compound  theory  result
1L-PbFI/1L-MoSTe  r2SCAN+rVV10  binding energy per unit area 12.99 meV/Å²; van der Waals gap 3.919 angstrom; interface dipole -0.028 eV
Pnnm Zr2Se(100)/Pm-3m Sr3SnO(110) stack  r2SCAN+rVV10  interfacial work of separation 0.72 J/m²; shortest film–substrate distance 2.91 angstrom; work function difference (film minus the substrate) 2.08 eV
Al0.3125Ga0.6875As/In0.0625Al0.4375Ga0.5As0.3125P0.6875 heterostructure grown on Al0.3125Ga0.6875As(001)  HSE06+SOC  electron barrier from the first layer into the second layer -0.156 eV; hole barrier from the first layer into the second layer 0.291 eV; calculated band gap E_g of the first layer 1.713 eV; calculated band gap E_g of the second layer 1.848 eV
Mg2La on InP(110)  r2SCAN  specific interfacial energy -1.51 J/m²